## wurtzite AlN (space group P63mc), carbon interstitial, net charge -2 e
hybrid DFT (HSE06) results
remark: from a small supercell, whose images affect the defect strongly
distance from C to Al (the 4th nearest Al): 2.01 Å
stretching force constant between C and Al (the 4th nearest Al): 6.1 eV/Å²